First-principles data

r²SCAN-D4/SMD//B3LYP-D4 gives Si–C acid hydrolysis by H₃O⁺(aq) in SiC or SiCO modeled as a Si(OH)₃-CH₂CH₂SiH₃ cluster (1 M etchant, 3 more waters treated explicitly, direct channel with no intermediate adduct, distinct from the lowest-lying path found) (remark: this method missed its lab check; probably too high, as the hydronium must stay beside the bond) a Gibbs free energy of activation ΔG‡ at 25 °C for the greatest climb from the reactants or any previously reached minimum of 195.2 kJ/mol. r²SCAN-D4/SMD//B3LYP-D4 predicts that B-O bond breaking by aqueous H₃PO₄ etchant in a B(OH)F-OSi(OH)₃ cluster model of BSG (borosilicate glass) (plus 3 explicit H2O, etchant conc. 1 M, proceeding associatively on a path other than the lowest found) (remark: this method missed its lab check) has a Gibbs free energy of activation ΔG‡ at 25 °C for the greatest climb from the reactants or any previously reached minimum of 46.8 kJ/mol. PBE0-D3(BJ)/SMD//B3LYP-D4 gives Si-O cleavage by aqueous HF/CH3COOH in a Si(OH)₃-OSi(OH)₃ cluster representing SiO₂ (associative mechanism, 3 additional explicit waters, preformed etchant complex at 1 mol/L) (remark: this method missed its lab check) a Gibbs free energy of activation ΔG‡ at 25 °C for the greatest climb from the reactants or any previously reached minimum of 48.6 kJ/mol and a log10(k_Eyring/s⁻¹) per bond at 25 °C with 1 mol/L pre-associated etchant of 4.3. PBE0-D3(BJ)/SMD//B3LYP-D4 gives the cleavage of the Ga–P bond by HF in water for the Ga(OH)₂(H₂O)-PH₂ cluster model of GaP (1 M etchant, 3 more waters treated explicitly, bond from the metal to the incoming group forms first) (remark: this method missed its lab check; the metal has fewer neighbors than in many solids, so may react far more easily than its film; the metal may hold too few waters; ωB97M-V's barriers on metals are below measured ones) a Gibbs free energy of activation ΔG‡ at 25 °C for the greatest climb from the reactants or any previously reached minimum of 63.9 kJ/mol and a log10 of the per-bond transition state theory rate in s⁻¹ at 25 °C in 1 M etchant of 1.6. ωB97M-V/C-PCM//B3LYP-D4 gives the aqueous cleavage of the Si-N bond of SiF3-NHSiH3 (a cluster model of silicon nitride) by water (helped by acetic acid) (3 further explicit waters, etchant at 1 mol/L, an alternative to the lowest path found, associative path) (remark: this method missed its lab check; rough, as a constrained structure stands in for a saddle; ωB97M-V's Si-N barriers are far below those from measured etch rates) a Gibbs free energy of activation ΔG‡ at 25 °C for the greatest climb from the reactants or any previously reached minimum of 39.5 kJ/mol. PBE0-D3(BJ)/SMD//B3LYP-D4 gives F⁻ attack on a Si(CH₃)₂(NH₂)-NHSiH₃ cluster representing SiCN with Si–N bond rupture in aqueous medium (with 3 extra explicit water molecules and 1 M etchant, via an associative route) (remark: this method missed its lab check; ωB97M-V's Si-N barriers are far below those from measured etch rates) a Gibbs free energy of activation ΔG‡ at 25 °C for the greatest climb from the reactants or any previously reached minimum of 93.9 kJ/mol and a log10 of the per-bond transition state theory rate in s⁻¹ at 25 °C in 1 M etchant of -3.6. ωB97M-V/C-PCM//B3LYP-D4 predicts that the Sn–N bond-breaking step in wet etching of surface-oxidized tin nitride by aqueous H₂O₂ (Sn(OH)₃-NHSn(OH)₃ cluster, no O–O scission) (1 M etchant, 3 more waters treated explicitly, bond from the metal to the incoming group forms first) (remark: this method missed its lab check; a lower path may exist; the metal has fewer neighbors than in many solids, so may react far more easily than its film; the metal may hold too few waters; ωB97M-V's barriers on metals are below measured ones; forms with a further bridge, which can be much lower, were left out) has a Gibbs free energy of activation ΔG‡ at 25 °C for the greatest climb from the reactants or any previously reached minimum of 100.1 kJ/mol and a log10 of the per-bond transition state theory rate in s⁻¹ at 25 °C in 1 M etchant of -4.7. r²SCAN-D4/SMD//B3LYP-D4 gives the aqueous cleavage of the Ge-O bond of Ge(OH)3-OSiH3 (a cluster model of SiGe's oxide) by H2O2 (keeping its O-O bond) (plus 3 explicit H2O, etchant conc. 1 M, proceeding associatively on a path other than the lowest found) (remark: this method missed its lab check) a Gibbs free energy of activation ΔG‡ at 25 °C for the greatest climb from the reactants or any previously reached minimum of 53.9 kJ/mol. LC-ωPBE-D3(BJ)/SMD//B3LYP-D4 predicts that the aqueous cleavage of the Si-O bond of Si(OH)2F-OSi(OH)3 (a cluster model of SiO2) by HF2⁻ (3 further explicit waters, etchant at 1 mol/L, associative path) (remark: this method missed its lab check) has a Gibbs free energy of activation ΔG‡ at 25 °C for the greatest climb from the reactants or any previously reached minimum of 45.6 kJ/mol and a log10 of the per-bond transition state theory rate in s⁻¹ at 25 °C in 1 M etchant of 4.8. LC-ωPBE-D3(BJ)/SMD//B3LYP-D4 gives the aqueous cleavage of the Si-N bond of Si(OH)3-NH2 (a cluster model of silicon nitride) by water (helped by H2PO4⁻) (3 further explicit waters, etchant at 1 mol/L, associative path) (remark: this method missed its lab check; ωB97M-V's Si-N barriers are far below those from measured etch rates) a Gibbs free energy of activation ΔG‡ at 25 °C for the greatest climb from the reactants or any previously reached minimum of 20.0 kJ/mol and a log10 of the per-bond transition state theory rate in s⁻¹ at 25 °C in 1 M etchant of 9.3. ωB97M-V/C-PCM//B3LYP-D4 gives the aqueous oxidation of the Ge-Ge bond of GeH3-GeH3 (a cluster model of germanium) by H2O2 (3 further explicit waters, etchant at 1 mol/L, one-step oxidation) (remark: this method missed its lab check; B3LYP-D4 and ωB97M-V disagree, so the saddle may be misplaced; probably too high, as this functional overestimates saddles with a long O-O bond; ωB97M-V's barriers for Ge and SiGe are far above those from measured etch rates) a Gibbs free energy of activation ΔG‡ at 25 °C for the greatest climb from the reactants or any previously reached minimum of 182.9 kJ/mol and a log10 of the per-bond transition state theory rate in s⁻¹ at 25 °C in 1 M etchant of -19.2. LC-ωPBE-D3(BJ)/SMD//B3LYP-D4 gives the aqueous cleavage of the Ga-O bond of Ga(OH)2(H2O)-OZn(OH)(H2O)2 (a cluster model of an oxide of In, Ga, Zn or Sn, such as IGZO or ITO) by acid hydrolysis with H3O⁺ (microsolvated by 3 additional H2O, c(etchant) = 1 mol/L, bond hydrolysis) (remark: this method missed its lab check; the metal has fewer neighbors than in many solids, so may react far more easily than its film; the metal may hold too few waters; ωB97M-V's barriers on metals are below measured ones; forms with a further bridge, which can be much lower, were left out) a Gibbs free energy of activation ΔG‡ at 25 °C for the greatest climb from the reactants or any previously reached minimum of 64.4 kJ/mol and a log10 of the per-bond transition state theory rate in s⁻¹ at 25 °C in 1 M etchant of 1.5. LC-ωPBE-D3(BJ)/SMD//B3LYP-D4 gives the attack of aqueous HF₂⁻ on the SiGe cluster model SiH₂(OH)-Si(SiH₃)₂GeH₃ with cleavage of the Si–Si bond (plus 3 explicit H2O, etchant conc. 1 M, proceeding associatively on a path other than the lowest found) (remark: this method missed its lab check; rough, as a constrained structure stands in for a saddle) a Gibbs free energy of activation ΔG‡ at 25 °C for the greatest climb from the reactants or any previously reached minimum of 82.7 kJ/mol. PBE0-D3(BJ)/SMD//B3LYP-D4 predicts that the aqueous cleavage of the Si-O bond of SiF2-O in the ring SiF2O(SiH2O)2 (a cluster model of strained SiO2) by acid hydrolysis with H3O⁺ (with 3 extra explicit water molecules and 1 M etchant, via an associative route) (remark: this method missed its lab check; probably too high, as the hydronium must stay beside the bond) has a Gibbs free energy of activation ΔG‡ at 25 °C for the greatest climb from the reactants or any previously reached minimum of 76.4 kJ/mol and a log10 of the per-bond transition state theory rate in s⁻¹ at 25 °C in 1 M etchant of -0.6. ωB97M-V/SMD//B3LYP-D4 gives aqueous-phase silicon–oxygen bond scission by H₃PO₄ in silicon oxynitride modeled as the Si(NHSiH₃)₂(OH)-OSiH₃ cluster (plus 3 explicit H2O, etchant conc. 1 M, proceeding associatively on a path other than the lowest found) (remark: this method missed its lab check) a Gibbs free energy of activation ΔG‡ at 25 °C for the greatest climb from the reactants or any previously reached minimum of 65.2 kJ/mol. DLPNO-CCSD(T)/CBS//B3LYP-D4 plus ωB97M-V/SMD solvation predicts that the aqueous oxidation of the Si-H bond of Si(OH)F2-H by H2O2 (3 further explicit waters, etchant at 1 mol/L, multistep oxidation) (remark: this method missed its lab check) has a Gibbs free energy of activation ΔG‡ at 25 °C for the greatest climb from the reactants or any previously reached minimum of 100.1 kJ/mol and a log10 of the per-bond transition state theory rate in s⁻¹ at 25 °C in 1 M etchant of -4.7. PBE0-D3(BJ)/SMD//B3LYP-D4 gives the aqueous cleavage of the Si-O bond of Si(OH)-O at a corner of the cube Si8O12, whose other corners bear H (a cluster model of SiO2) by H3PO4 (3 further explicit waters, etchant at 1 mol/L, associative path) (remark: this method missed its lab check) a Gibbs free energy of activation ΔG‡ at 25 °C for the greatest climb from the reactants or any previously reached minimum of 80.6 kJ/mol and a log10 of the per-bond transition state theory rate in s⁻¹ at 25 °C in 1 M etchant of -1.3. DLPNO-CCSD(T)/CBS//B3LYP-D4 plus ωB97M-V/SMD solvation gives the aqueous cleavage of the B-N bond of B(OH)2-NHB(NH2)2 (a cluster model of boron nitride) by water (associative pathway in pure water, 3 extra explicit H2O) (remark: this method missed its lab check) a Gibbs free energy of activation ΔG‡ at 25 °C for the greatest climb from the reactants or any previously reached minimum of 101.3 kJ/mol and a log10 of the per-bond transition state theory rate in s⁻¹ at 25 °C in pure H2O of -5.0. LC-ωPBE-D3(BJ)/SMD//B3LYP-D4 gives the Ge(SiH₃)(OH)₂-SiH₃ + HO₂⁻ reaction in aqueous solution (Ge–Si bond oxidation, SiGe cluster model) (stepwise oxidative pathway, 1 M etchant, 4 added explicit waters) (remark: this method missed its lab check; ωB97M-V's barriers for Ge and SiGe are far above those from measured etch rates) a Gibbs free energy of activation ΔG‡ at 25 °C for the greatest climb from the reactants or any previously reached minimum of 47.3 kJ/mol and a log10 of the per-bond transition state theory rate in s⁻¹ at 25 °C in 1 M etchant of 4.5. ωB97M-V/C-PCM//B3LYP-D4 gives the B–O bond-breaking reaction between the borosilicate glass model cluster [B(OH)₃-OSiH₃]⁻ and HF₂⁻ in aqueous medium (reactants plus 3 explicit H2O, etchant conc. 1 M, dissociative mechanism) (remark: this method missed its lab check; continuum solvation is poor at so high a charge) a Gibbs free energy of activation ΔG‡ at 25 °C for the greatest climb from the reactants or any previously reached minimum of 38.7 kJ/mol and a log10 of the per-bond transition state theory rate in s⁻¹ at 25 °C in 1 M etchant of 6.0. PBE0-D3(BJ)/SMD//B3LYP-D4 gives Si–O hydrolysis (cluster: Si(OH)₃-OSiH₃, model for: SiO₂, reagent and solvent: water) (alternative associative route rather than the lowest found, in neat water with 3 additional explicit waters) (remark: this method missed its lab check) a Gibbs free energy of activation ΔG‡ at 25 °C for the greatest climb from the reactants or any previously reached minimum of 79.7 kJ/mol. LC-ωPBE-D3(BJ)/SMD//B3LYP-D4 gives the hydrolysis of the Ge-Ge bond in GeH(GeH₃)(OH)-GeH₃ (a cluster model of germanium) in aqueous solution (neat H₂O, direct path not via an adduct, 3 added explicit H₂O) (remark: this method missed its lab check; ωB97M-V's barriers for Ge and SiGe are far above those from measured etch rates) a Gibbs free energy of activation ΔG‡ at 25 °C for the greatest climb from the reactants or any previously reached minimum of 156.0 kJ/mol and a log10 of the per-bond transition state theory rate in s⁻¹ at 25 °C in pure H2O of -14.5. r²SCAN-D4/SMD//B3LYP-D4 gives the aqueous cleavage of the Si-N bond of Si(NH2)2F-N(SiH3)2 (a cluster model of silicon nitride) by OH⁻ (3 further explicit waters, etchant at 1 mol/L, associative path) (remark: this method missed its lab check; probably overstates the barrier, as another protonated group would leave first; ωB97M-V's Si-N barriers are far below those from measured etch rates) a free energy of activation ΔG_act (25 °C, max. rise from reactants or any prior minimum, even off-path) of 48.7 kJ/mol and a log10 of the per-bond transition state theory rate in s⁻¹ at 25 °C in 1 M etchant of 4.3. r²SCAN-D4/SMD//B3LYP-D4 gives the attack of aqueous H₃PO₄ that severs the Zn–O bond of Zn(OH)(H₂O)₂–OGa(OH)₂(H₂O) (a molecular model of indium, gallium, zinc or tin oxides such as IGZO or ITO) (1 M etchant, 3 more waters treated explicitly, bond from the metal to the incoming group forms first) (remark: this method missed its lab check; the metal has fewer neighbors than in many solids, so may react far more easily than its film; the metal may hold too few waters; ωB97M-V's barriers on metals are below measured ones; forms with a further bridge, which can be much lower, were left out) a Gibbs free energy of activation ΔG‡ at 25 °C for the greatest climb from the reactants or any previously reached minimum of 17.8 kJ/mol and a log10 of the per-bond transition state theory rate in s⁻¹ at 25 °C in 1 M etchant of 9.7. ωB97M-V/C-PCM//B3LYP-D4 predicts that the GeH(GeH₃)(SiH₃)-SiH₃ + HO₂⁻ reaction in aqueous solution (Ge–Si bond oxidation, SiGe cluster model) (stepwise oxidative pathway, 1 M etchant, 3 added explicit waters) (remark: this method missed its lab check; ωB97M-V's barriers for Ge and SiGe are far above those from measured etch rates) has a Gibbs free energy of activation ΔG‡ at 25 °C for the greatest climb from the reactants or any previously reached minimum of 39.6 kJ/mol and a log10 of the per-bond transition state theory rate in s⁻¹ at 25 °C in 1 M etchant of 5.8. r²SCAN-D4/SMD//B3LYP-D4 gives F⁻ attack on a Ge(OH)₃-OGe(OH)₃ cluster representing GeO₂ with Ge–O bond rupture in aqueous medium (plus 3 explicit H2O, etchant conc. 1 M, proceeding associatively on a path other than the lowest found) (remark: this method missed its lab check) a Gibbs free energy of activation ΔG‡ at 25 °C for the greatest climb from the reactants or any previously reached minimum of 53.6 kJ/mol. ωB97M-V/SMD//B3LYP-D4 predicts that the aqueous cleavage of the Si-C bond of SiF-CH2 at a corner of the cage Si4(CH2)6, whose other corners bear H (a cluster model of SiC) by water (associative pathway in pure water, 3 extra explicit H2O) (remark: this method missed its lab check) has a Gibbs free energy of activation ΔG‡ at 25 °C for the greatest climb from the reactants or any previously reached minimum of 190.1 kJ/mol and a log10 of the per-bond transition state theory rate in s⁻¹ at 25 °C in pure H2O of -20.5. ωB97M-V/SMD//B3LYP-D4 predicts that the cleavage of the In–P bond by HBr in water for the In(OH)₂(H₂O)-PH₂ cluster model of InP (reactants plus 3 explicit H2O, preformed etchant complex conc. 1 M, incoming group attaches to the metal first) (remark: this method missed its lab check; a lower path may exist; the metal has fewer neighbors than in many solids, so may react far more easily than its film; the metal may hold too few waters; ωB97M-V's barriers on metals are below measured ones) has a Gibbs free energy of activation ΔG‡ at 25 °C for the greatest climb from the reactants or any previously reached minimum of 120.6 kJ/mol and a log10(k_Eyring/s⁻¹) per bond at 25 °C with 1 mol/L pre-associated etchant of -8.3. ωB97M-V/C-PCM//B3LYP-D4 predicts that the aqueous oxidation of the Si-Si bond of SiH2(SiH3)-SiH3 (a cluster model of silicon) by Cl2 (3 further explicit waters, etchant at 1 mol/L, one-step oxidation) (remark: this method missed its lab check) has a Gibbs free energy of activation ΔG‡ at 25 °C for the greatest climb from the reactants or any previously reached minimum of 106.2 kJ/mol and a log10 of the per-bond transition state theory rate in s⁻¹ at 25 °C in 1 M etchant of -5.8. r²SCAN-D4/SMD//B3LYP-D4 predicts that H₃PO₄-assisted hydrolysis of the Si–N bond in the silicon nitride cluster model Si(NH₂)₃-NHSiF₃ in aqueous solution (with 3 extra explicit water molecules and 1 M etchant, via an associative route) (remark: this method missed its lab check; probably overstates the barrier, as another protonated group would leave first; ωB97M-V's Si-N barriers are far below those from measured etch rates) has a free energy of activation ΔG_act (25 °C, max. rise from reactants or any prior minimum, even off-path) of 114.3 kJ/mol and a log10 of the per-bond transition state theory rate in s⁻¹ at 25 °C in 1 M etchant of -7.2. PBE0-D3(BJ)/SMD//B3LYP-D4 predicts that aqueous-phase H₂PO₄⁻-induced Zn–O cleavage of Zn(OH)(H₂O)₂–OZn(OH)(H₂O)₂ (a cluster representing an oxide of In, Ga, Zn or Sn, such as IGZO or ITO) (1 M etchant, 3 more waters treated explicitly, bond from the metal to the incoming group forms first) (remark: this method missed its lab check; the metal has fewer neighbors than in many solids, so may react far more easily than its film; the metal may hold too few waters; ωB97M-V's barriers on metals are below measured ones; forms with a further bridge, which can be much lower, were left out) has a Gibbs free energy of activation ΔG‡ at 25 °C for the greatest climb from the reactants or any previously reached minimum of 27.2 kJ/mol and a log10 of the per-bond transition state theory rate in s⁻¹ at 25 °C in 1 M etchant of 8.0. LC-ωPBE-D3(BJ)/SMD//B3LYP-D4 gives the aqueous oxidation of the Si-Si bond of SiH(SiH3)2-SiH3 (a cluster model of silicon) by H2O2 with F⁻ (extra explicit H2O: 3, etchant: 1 M and preassociated, oxidation: multistep) (remark: this method missed its lab check) a Gibbs free energy of activation ΔG‡ at 25 °C for the greatest climb from the reactants or any previously reached minimum of 134.9 kJ/mol and a log10(k_Eyring/s⁻¹) per bond at 25 °C with 1 mol/L pre-associated etchant of -10.8.